Simulation summary

Calculations on SnV$_3$O$_8$ (P1) (calculated at 600 K) with r²SCAN+U yield a frequency ω at which the normalized cumulative κ$_L$ of 100 nm grains reaches 50% of 100 1/cm and a frequency ω at which the normalized cumulative κ$_L$ of 100 nm grains reaches 90% of 313 1/cm.